First-principles data

A substitutional In impurity at the Ge site in SiGeN2O (P21) (1 in 6) was studied in DFT (PBE), where its unit cell dimension a equals 5.486 angstrom, its unit-cell parameter b equals 5.077 angstrom, its lattice parameter c equals 5.510 angstrom, its mean distance between the dopant and its 4 nearest neighbours equals 2.083 angstrom and its change in cell volume per atom equals 3.536 %. Cd6S3Se2Te (Cm) was studied in DFT-LDA, where its unit cell dimension a equals 15.59 angstrom, its unit-cell parameter b equals 4.214 angstrom and its lattice parameter c equals 10.03 angstrom. Within DFT (PBEsol), RuNiGeSi (P21) is found to have a computed band gap of 0.00 eV. Within DFT (PBEsol), B2 iron rhodium (remark: doubtful) is found to have a D(E) averaged from about 0.4 eV below to about 0.4 eV above EF of 0.983 states/eV per atom and an electron spin polarization in an energy window around EF of -60.60 %. A neutral vanadium self-interstitial in V2NbTe6 (C2/m) (27-atom cell) was studied in r2SCAN meta-GGA, where its D(E) averaged from about 0.4 eV below to about 0.4 eV above EF equals 0.556 states/eV per atom, its electron spin polarization in an energy window around EF equals 22.81 %, its total magnetization of the cell equals 6.468 μ_B and its maximum site-projected spin moment equals 1.949 μ_B. Within SevenNet-l3i5 (machine-learned potential), a substitutional O impurity at the C site in Hf5C2N3 (C2/m) (1 in 6) is found to have a substitutional energy of -2.73 eV. NiRu3Si8 (Pm-3m) was studied in DFT (PBE) (remark: doubtful: it includes the strain energy of another functional's geometry), where its formation energy from the elements equals -0.30 eV/atom. the ordered Zr0.5Ti0.5N (010) surface (Pmmn) (8.9 Å film) was studied in DFT (PBE), where its surface energy per unit area equals 1.28 J/m2. Within RPBE, the (100) surface of PtNiSi2 (Pmn21) (3.5 Å film) (remark: doubtful: it includes the strain energy of another functional's geometry) is found to have a surface energy per unit area of 1.41 J/m2. the ordered Ge0.8Si0.2 (100) surface (C2/m) (11.4 Å film, hydrogen-capped) was studied in DFT-LDA, where its conduction band minimum below the vacuum level equals 3.74 eV. Within r²SCAN+D3(BJ), a substitutional Ru impurity at the Ta site in ferroelectric lithium tantalate (R3c) (1 in 8) is found to have a computed electronic gap between occupied and empty levels of 1.385 eV. A substitutional N impurity at the C site in Ti3C2F (P-4m2) (25% N) was studied in DFT (PBEsol), where its D(E) averaged from about 0.4 eV below to about 0.4 eV above EF equals 0.754 states/eV per atom. Nb2AsP (Imm2) was studied in DFT (PBEsol), where its formation energy from the elements equals -0.92 eV/atom. BaSrTiSnO6 (F-43m) was studied in MACE-MPA-0 (machine-learned potential), where its formation energy from the elements equals -2.79 eV/atom. A 2D form of ReAg2Cl6 (R-3) (2 layers) was studied in DFT-LDA, where its ionization potential equals 6.27 eV. Within SevenNet-0 (machine-learned potential), LaAl2Pb2 (P-3m1) is found to have a compression modulus of 43 GPa. Within PET-OMat-S (machine-learned potential), PtFeCo5Ni (Immm) is found to have a cell volume per atom of 11.7 Å3/atom. A 2D form of SbGaSe2Te (Cm) (1 layer) was studied in PBE+D3(BJ), where its cleavage energy equals 0.28 J/m2. Within DFT (PBEsol), the B6N3As2P (10-10) surface (P31m) (8.9 Å film) (remark: doubtful: it includes the strain energy of another functional's geometry) is found to have a surface energy per unit area of -0.77 J/m2. Within HSE06@PBE, the KSbS2 (001) surface (C2/c) (8.9 Å film) is found to have a conduction band minimum below the vacuum level of 2.96 eV. Mg2SnSiN4 (I-4) was studied in PBE+D3, where its average electron effective mass equals 0.25 m_e. the rutile stannic oxide (100) surface (P42/mnm) (12.1 Å film) was studied in MS2, where its conduction band minimum below the vacuum level equals 6.63 eV. Experiment gives SnO2 (P42/mnm) an electron affinity of 4.8 eV. Within r²SCAN+SOC, Hg substituting for Ga (site 3 of 5) in Ga5PAs4 (Cm) (1 in 15) (remark: doubtful: it includes the strain energy of another functional's geometry) is found to have a substitutional energy of 1.74 eV. Within DFT (PBE), a (110) slab of BeOs2Si (about 8 Å thick (on the ordered crystal's own axes)) is found to have a D(E) averaged from about 0.2 eV below to about 0.2 eV above EF of 0.717 states/eV per atom. Within DFT (PBE), a substitutional Nb impurity at the W site in TaW2Mo2N5 (P-6m2) (1 in 8) is found to have a unit cell dimension a of 2.895 angstrom, a lattice parameter c of 14.38 angstrom, a mean distance between the dopant and its 6 nearest neighbours of 2.214 angstrom and a change in cell volume per atom of 0.260 %. Within HSE06@PBE, the CdZn2S2Se (100) surface (Imm2) (8.0 Å film) is found to have a computed direct band gap of 2.799 eV. Within DFT (PBEsol), a neutral N vacancy in tungsten mononitride (WN) (P63mc) (36-atom cell, W-rich) is found to have a formation energy E_f of 1.24 eV. ordered In0.5Al0.125Ga0.375P0.75As0.25 (Pm) was studied in MACE-MPA-0+D3(BJ) (machine-learned potential), where its formation energy from the elements equals -0.26 eV/atom. Within DFT-LDA, Ag4SO (P-43m) is found to have a maximum phonon frequency at Γ (simulation cell) of 554.5 1/cm. Within DFT (PBEsol), the antifluorite lithium sulphide (110) surface (Fm-3m) (10.1 Å film) is found to have a surface energy per unit area of 0.57 J/m2. Within DFT (PBEsol), K2WBr2Cl4 (I4/mmm) (remark: doubtful: it includes the strain energy of another functional's geometry) is found to have a formation energy from the elements of -1.29 eV/atom. Within MACE-MPA-0 (machine-learned potential), Ni2AuSn (Cmcm) is found to have a formation energy from the elements of -0.11 eV/atom.